compound	symmetry	system	theory	result
VW3Se8	P-6m2	+1.6% biaxial strain parallel to (10-10), zero out-of-plane strain	rev-vdW-DF2	average nearest-neighbor distance 2.533 Å; d_min(V–first shell) 2.493 Å; first-shell V bond distance (max.) 2.503 Å
Ti2ZrBa3O9	Amm2	+1% biaxial strain parallel to (001), zero out-of-plane strain	DFT (PBEsol)	average nearest-neighbor distance 2.144 Å; d_min(Ti–first shell) 1.909 Å; first-shell Ti bond distance (max.) 2.075 Å
In2Ag3Cu3	R-3m	+3% biaxial strain parallel to (10-10), zero out-of-plane strain	DFT (r2SCAN)	average nearest-neighbor distance 2.878 Å; d_min(Cu–first shell) 2.878 Å; first-shell Cu bond distance (max.) 2.950 Å
alpha-CV2	-	ε = +2% along [100], all other strain components zero	DFT (r2SCAN)	average nearest-neighbor distance 2.011 Å; d_min(V–first shell) 2.011 Å; first-shell V bond distance (max.) 2.049 Å
ordered AlP0.875As0.125	Fmm2	lattice fixed to that of Ga8P7As	DFT (r2SCAN)	average nearest-neighbor distance 2.363 Å; average distance from the Al site to its 4 nearest neighbors 2.371 Å
InGa4N2As3	R3m	+2.4% uniaxial strain along [11-20], other dimensions held	DFT (PBEsol)	average nearest-neighbor distance 2.219 Å; d_min(Ga–first shell) 1.930 Å; first-shell Ga bond distance (max.) 2.476 Å
ordered Hf0.5Zr0.5WSi	Amm2	lattice fixed to that of HfTiW2Si2	DFT (r2SCAN)	average nearest-neighbor distance 2.533 Å; average distance from the Zr site to its 10 nearest neighbors 2.811 Å
MoP2	Cmc21	+1.6% biaxial strain in the (001) plane, other dimensions held	DFT (r2SCAN)	average nearest-neighbor distance 2.286 Å; d_min(Mo–first shell) 2.510 Å; first-shell Mo bond distance (max.) 2.554 Å
AgCo2Zr2	Immm	lattice fixed to that of Zr2Co2Cu	DFT (r2SCAN)	average nearest-neighbor distance 2.403 Å; average distance from the Ag site to its 4 nearest neighbors 2.500 Å
ordered TaSnS3.5Se0.5	P3m1	applied [11-20]–[1-100] shear of +4.5%	r2SCAN+rVV10	average nearest-neighbor distance 2.508 Å; d_min(Ta–first shell) 2.477 Å; first-shell Ta bond distance (max.) 2.624 Å
niobium monoarsenide (NbAs)	I41md	applied [100]–[001] shear of +2.25%	DFT (r2SCAN)	average nearest-neighbor distance 2.616 Å; d_min(As–first shell) 2.607 Å; first-shell As bond distance (max.) 2.643 Å
SnTi2S3Se3	P3m1	lattice fixed to that of Hf2SnS3Se3	r2SCAN+rVV10	average nearest-neighbor distance 2.564 Å; average distance from the Ti site to its 6 nearest neighbors 2.567 Å
Cu6Pt	Fmmm	lattice fixed to that of CoCu6	DFT (r2SCAN)	average nearest-neighbor distance 2.416 Å; average distance from the Pt site to its 14 nearest neighbors 2.691 Å
Cu3NiCo	Cm	applied [001]–[010] shear of +1.8%	DFT (PBEsol)	average nearest-neighbor distance 2.436 Å; d_min(Cu–first shell) 2.470 Å; first-shell Cu bond distance (max.) 2.549 Å
rhombohedral molybdenum(IV) sulfide	-	applied [1-100]–[0001] shear of +4.5%	HSE06+D3	average nearest-neighbor distance 2.379 Å; d_min(Mo–first shell) 2.378 Å; first-shell Mo bond distance (max.) 2.383 Å
Bi2Te3-type indium sesquitelluride	-	ε = +2.25% along [11-20], all other strain components zero	r2SCAN+D3(BJ)	average nearest-neighbor distance 2.930 Å; d_min(In–first shell) 2.880 Å; first-shell In bond distance (max.) 3.184 Å
CuCdHgGaS4	I-4	on the lattice of CuCdHgGaSe4	DFT (r2SCAN)	average nearest-neighbor distance 2.470 Å; average distance from the S site to its 4 nearest neighbors 2.551 Å
Ga2Cd2O5	R3m	applied [0001]–[11-20] shear of +3.6%	DFT (r2SCAN)	average nearest-neighbor distance 2.037 Å; d_min(O–first shell) 1.898 Å; first-shell O bond distance (max.) 2.212 Å
ordered Hf0.5Zr0.5V3Ge2	Amm2	lattice fixed to that of HfZrTi6Ge4	DFT (r2SCAN)	average nearest-neighbor distance 2.674 Å; mean radius of the first coordination shell around the vanadium site 2.682 Å
layered perovskite Sr2MoO4	I4/mmm	+1.2% shear strain between [110] and [001]	DFT (r2SCAN)	average nearest-neighbor distance 2.135 Å; d_min(O–first shell) 1.949 Å; first-shell O bond distance (max.) 2.114 Å
ordered CsCaAs0.5Sb0.5	P4mm	lattice fixed to that of Cs2Sr2AsSb	DFT (PBEsol)	average nearest-neighbor distance 3.379 Å; average distance from the Ca site to its 4 nearest neighbors 3.109 Å
Sn2SrRb2Se4	C2/m	lattice fixed to that of Rb2SrSn2S4	hybrid DFT (HSE06)	average nearest-neighbor distance 2.845 Å; mean radius of the first coordination shell around the selenium site 2.890 Å
Tl4AsP3S8Se8	C2	lattice fixed to that of In4AsP3S8Se8	DFT (r2SCAN)	average nearest-neighbor distance 2.217 Å; average distance from the Tl site to its 4 nearest neighbors 2.643 Å
Pt4CoPd	Pmmm	lattice fixed to that of PdCoNi4	DFT (PBEsol)	average nearest-neighbor distance 2.459 Å; average distance from the Pt site to its 12 nearest neighbors 2.510 Å
V3TiSi2C6	P3m1	lattice fixed to that of TiMo3Si2C6	DFT (r2SCAN)	average nearest-neighbor distance 1.957 Å; average distance from the V site to its 4 nearest neighbors 1.993 Å
AISe (AgInSe2)	P42/m	ε = +1% along [100], all other strain components zero	hybrid DFT (HSE06)	average nearest-neighbor distance 2.523 Å; d_min(Ag–first shell) 2.490 Å; first-shell Ag bond distance (max.) 2.494 Å
IrMnZr	Imma	+1.5% biaxial strain parallel to (001), zero out-of-plane strain	DFT (PBEsol)	average nearest-neighbor distance 2.657 Å; d_min(Ir–first shell) 2.562 Å; first-shell Ir bond distance (max.) 3.033 Å
GaZnMg4	P4/mmm	ε = +3% along [100], all other strain components zero	DFT (r2SCAN)	average nearest-neighbor distance 2.871 Å; d_min(Zn–first shell) 2.855 Å; first-shell Zn bond distance (max.) 2.855 Å
W3NbSe6Te2	P-6m2	ε = +1.6% along [1-100], all other strain components zero	r2SCAN+D3(BJ)	average nearest-neighbor distance 2.600 Å; d_min(Se–first shell) 2.544 Å; first-shell Se bond distance (max.) 2.556 Å
B2 cobalt monosilicide	-	-4.5% biaxial strain parallel to (001), zero out-of-plane strain	DFT (r2SCAN)	average nearest-neighbor distance 2.321 Å; d_min(Co–first shell) 2.321 Å; first-shell Co bond distance (max.) 2.321 Å
CrPbF6	R-3m	lattice fixed to that of PbRhF6	DFT (r2SCAN)	average nearest-neighbor distance 1.948 Å; average distance from the Cr site to its 6 nearest neighbors 1.838 Å
ordered HgS0.75Te0.25	Pm	lattice fixed to that of Cd4S3Te	DFT (PBEsol)	average nearest-neighbor distance 2.551 Å; average distance from the Hg site to its 4 nearest neighbors 2.598 Å